## N2OZr2, (001) surface slab, approximately 8 Å thick, indexed in the ordered unit cell, with S on the outermost O sites
GGA-PBEsol results
mean nearest-neighbor separation: 2.117 Å
vertical height h between the lowest and highest atoms: 8.951 Å
substituent–host nearest-neighbor distance in the film: 2.410 Å

## Ge3Si2C3 [P3m1], (11-20) surface, 6.6 Å film
PET-OMat-S (machine-learned potential) results
γ_surf: 0.91 J m-2

## trigonal Al2GaP3 [P3m1, #156], (11-20)-oriented surface, film thickness 7.7 Å
GGA-PBE results
ionisation energy: 5.66 eV

## diamond-cubic Ge [Fd-3m], neutral F interstitial, 32-atom cell, from the pure elements
DFT-LDA results
remark: doubtful: it includes the strain energy of another functional's geometry
energy of formation: -2.41 eV

## HgZn2S2Se [Imm2], (100) surface, 5.9 Å film
GGA-PBEsol results
γ_surf: 0.40 J m-2

## hexagonal C2NbSi [P63mc, #186]
optB88-vdW results
density of states N(E) averaged over approximately E_F ± 0.4 eV: 0.408 states/eV per atom

## tetragonal BaFe2P2 [I4/mmm, #139]
revPBE results
remark: doubtful: it includes the strain energy of another functional's geometry
heat of formation: -0.73 eV atom⁻¹

## cubic Al3InP4 [P-43m, #215]
WC results
remark: doubtful: it includes the strain energy of another functional's geometry
mixing enthalpy with respect to F-43m InP and F-43m AlP: 8.826 meV per atom